{"formula": "tungsten on the gallium site with added hydrogen near the interface of a-Al₂O₃ on a-InGaZnO₄", "case": "2.6 Å from interface 2 on the amorphous InGaZnO₄ side", "xc": "HISS", "remark": "one site in one model; shallow levels aren't counted; includes a wider rearrangement of the stack; its depth differs with its charge", "most stable charge state over the full E_F range of the a-InGaZnO₄ bandgap [e]": 4}
{"formula": "Ga on Si's site near the interface of amorphous SiO₂ on amorphous InGaZnO₄ (model 2)", "case": "distance to interface 1 = 5.7 Å, in a-SiO₂, O coordination number 4", "xc": "TASK", "remark": "one site in one model; shallow levels aren't counted", "most stable charge state over the full E_F range of the a-InGaZnO₄ bandgap [e]": -1}